Computed values

We ran r²SCAN+rVV10 on the etch step *Zr + *OH + HBr(g) → *Zr-Br + H2O(g) (HBr turning OH into H2O) on hydroxylated monoclinic ZrO2(001) slab with 7.5 bridging OH per square nanometre (simulation box with 1.07 nm² in-plane area) and found that its Zr-Br distance in the product between the atoms that were meant to bond is 3.34 Å.